Computed values

Within HISS, a regular near-interface Si-N bond for nitrided SiO2 on polar-face 4H-SiC (1.6 Å into the amorphous SiO2 from interface 1, the Si face, (0001), of 4H-SiC against nitrided SiO2, total charge 0, reaction: Si-N + H2O → Si-OH + H-N) (remark: one path at one site in one model; may include a change elsewhere in the stack; not checked against measurements) is found to have an energy of the initial state relative to the neutral site alone and H2O in the gas of -0.13 eV, an energy of the transition state relative to the neutral site alone and H2O in the gas of 1.25 eV and an energy of the final state relative to the neutral site alone and H2O in the gas of 0.15 eV.